Compound	Case	Theory	Substitutional energy [eV]
C15 Co2Nb	substitutional vanadium on the cobalt site, substitution level 1/16	DFT-PBEsol	-0.3